First-principles data

Formula, Case, Theory, Remark, Result
gaseous methoxo(methyl)bis(methylcyclopentadienyl)zirconium (Zr(MeCp)2Me(OMe)), "C atom (bonded to 3 H and O), isolated molecular species", HSE06 ΔSCF on r2SCAN+rVV10 geometries, "its lab check passed, but lacked some of these elements", vacuum-referenced C 1s core-level binding energy calibrated against one experimental peak 291.68 eV; C 1s core-level shift with respect to C bound to 4 H atoms in gaseous CH4 0.84 eV
amorphous TiO2 with 4.1 OH per nm², "reaction O-H* + MoO2Cl2 → O-MoO2Cl* + HCl at a full inhibitor layer of butylphosphonic acid (bound by BuPO3H2 + OH* → PC4H10O3* + H2O; 3.4 per nm²), 1.46 nm² cell", optB88-vdW//r2SCAN+rVV10, not checked against measurements; one patch of a glass that a learned potential made; the separated products may be too high, "overall reaction energy, separated reactants to separated products 1.84 eV"